DFT-r2SCAN run on Heusler SnMnNi2 (100) surface [#225], a half layer of Ni termination above MnSn finished: surface energy γ = 1.84 J/m²
DFT-r2SCAN run on Ti2CaSrO6 (010) surface [#26], 2 O termination above O finished: surface energy γ = 1.12 J/m²
DFT-r2SCAN run on Ti3As (100) surface [#86], Ti termination above As and Ti finished: surface energy γ = 1.98 J/m²
DFT-r2SCAN run on beta-lanthanum metal (110) surface, a half layer of La termination above La finished: surface energy γ = 0.77 J/m²
DFT-r2SCAN run on MoPrO4Br (010) surface [#2], O termination above Br finished: surface energy γ = 0.42 J/m²
DFT-r2SCAN run on B82-AlZr2 (10-10) surface, a half layer of Zr termination above ZrAl finished: surface energy γ = 1.95 J/m²
DFT-r2SCAN run on La5Si3O13 [P63/m], (10-11) surface, ending in half a plane of O over La, O, half a plane of O and LaSiO finished: surface energy γ = 0.73 J/m²
DFT-r2SCAN run on Ag3RuSc2 (001) surface [#123], a half layer of Ag termination above Ag and Sc finished: surface energy γ = 1.09 J/m²
DFT-r2SCAN run on Ti5Si4 (001) surface [#62], a half layer of Ti termination above 2 Si, Si, Si, 4 Ti, 4 Ti, Si, Si, 2 Si, 2 Ti and 2 Si finished: surface energy γ = 2.32 J/m²
DFT-r2SCAN run on GaNbHfC (10-11) surface [#164], a half layer of C termination above Ga finished: surface energy γ = 2.21 J/m²
DFT-r2SCAN run on magnesium pyrovanadate (001) surface [#15], Mg termination above O finished: surface energy γ = 0.93 J/m²
DFT-r2SCAN run on iron thiochromite (100) surface [#12], Cr termination above 2 S finished: surface energy γ = 0.73 J/m²
DFT-r2SCAN run on In8Mg (110) surface [#139], 3 In termination above MgIn2 finished: surface energy γ = 0.37 J/m²
DFT-r2SCAN run on CaNb3O8 [Cm], (010) surface, ending in CaNb3O8 over CaNb3O8 finished: surface energy γ = 0.75 J/m²
r2SCAN+rVV10 run on stannite CdAg2GeSe4 (001) surface, a half layer of Ag termination above 2 Se finished: surface energy γ = 0.34 J/m²
DFT-r2SCAN run on NZP-type calcium titanium phosphate (0001) surface, Ti termination above 3 O finished: surface energy γ = 0.77 J/m²
DFT-r2SCAN run on V2TbK2RbO8 (01-12) surface [#164], O termination above KO finished: surface energy γ = 0.53 J/m²
DFT-r2SCAN run on Al2Cu4Ca3 (010) surface [#12], Al2Cu4Ca3 termination above Al2Cu4Ca3 finished: surface energy γ = 1.17 J/m²
DFT-r2SCAN run on Eu2BiS4 [Pnma], (101) surface, ending in Bi over S and Eu finished: surface energy γ = 0.68 J/m²
DFT-r2SCAN run on SrZrP2O8 (011) surface [#2], O termination above 2 O finished: surface energy γ = 0.69 J/m²
r2SCAN+U run on SrV2O9P2 (001) surface [#62], O termination above O and VO2P finished: surface energy γ = 0.96 J/m²
r2SCAN+rVV10 run on Sb4As2Se3 (101) surface [#12], Sb4As2Se3 termination above Sb4As2Se3 finished: surface energy γ = 0.32 J/m²
DFT-r2SCAN run on Gd2WO6 [P212121], (120) surface, ending in 2 O over O finished: surface energy γ = 0.98 J/m²
DFT-r2SCAN run on Ni2Si3 (0001) surface [#194], a half layer of Si termination above Ni finished: surface energy γ = 1.94 J/m²